DD-PBE0 on HSE06 geometries gives a vacancy–vacancy defect pair (VSi–VSi) in Si (silicon) (charge -1, spin 1/2, about Cs symmetry, nucleus: Si with 3 Si at 2.37 to 2.44 Å, 4.36 Å from the atom with the most spin, mean of 2 alike) (remark: the ground state is unsure; may not be the lowest state of this charge; may be spin-contaminated; not the lowest state that a search found) a N↑ − N↓ in the atom's Voronoi cell of 0.066 electrons.
DD-PBE0 on HSE06 geometries gives a N–N defect pair (N_{i}–N_{i}) in 4H-silicon carbide (4H polytype, charge +1, spin 1/2, about C1 symmetry, nucleus: Si with 4 C at 1.85 to 1.90 Å, 2.77 Å from the atom with the most spin) (remark: this charge is never the stable one) a N↑ − N↓ in the atom's Voronoi cell of 0.062 electrons.
r2SCAN on HSE06 geometries gives a Co interstitial (Co_{i}) in monoclinic hafnium oxide in P21/c (charge +3, spin 1, about Ci symmetry, nucleus: O with 4 Hf at 2.15 to 2.27 Å, 2.58 Å from the atom with the most spin, mean of 2 alike) a N↑ − N↓ in the atom's Voronoi cell of 0.043 electrons.
DD-PBE0 on HSE06 geometries gives Ge on Si's site next to N on O's site in α-quartz SiO2 in P3221 (charge +1, spin 1, about C1 symmetry, nucleus: Si with 3 O at 1.58 Å and 1 N at 1.81 Å, 1.81 Å from the atom with the most spin) a N↑ − N↓ in the atom's Voronoi cell of -0.007 electrons.
HSE06 hybrid DFT gives a Zn-on-Si substitution (ZnSi) in beta-silicon nitride (charge 0, spin 1, about Cs symmetry, nucleus: Si with 4 N at 1.72 to 1.73 Å, 4.1 Å from the atom with the most spin, mean of 2 alike) a N↑ − N↓ in the atom's Voronoi cell of -0.002 electrons, a l = 0 projected spin population in the atom's PAW sphere of -0.003 electrons, a net p-electron spin within the atom's projector augmented-wave sphere of -0.008 electrons and a d-projected spin magnetization within the atom's PAW sphere of 0.005 electrons.